Calculated properties

DFT (PBEsol) run on In2PbP2 (Cmcm, No. 63), uniaxially strained by +0.8% along [100] finished: lattice parameter a = 3.251 Å, unit-cell parameter b = 13.36 Å, c = 11.23 Å, calculated density = 6.793 g/cm³, mean nearest-neighbor separation = 2.575 Å, shortest In–neighbor distance in the first coordination shell = 2.635 Å
SevenNet-0 (machine-learned potential) run on RuNi3Ge3Si (Pm, No. 6) (remark: doubtful: it relaxed to a cell whose proportions differ from the given one's by over 8%) finished: volume per atom = 14 A^3/atom
DFT (PBEsol) run on pyrochlore Lu2Zr2O7 finished: volume per atom = 13 A^3/atom
DFT (PBE) run on Na2SrSnO4 (P-6m2, No. 187), uniaxially strained by -0.8% along [0001] finished: lattice parameter a = 4.045 Å, c = 9.296 Å, calculated density = 3.988 g/cm³, mean nearest-neighbor separation = 2.184 Å, shortest Sn–neighbor distance in the first coordination shell = 1.951 Å, maximum distance from Sn to its first-shell neighbors = 1.951 Å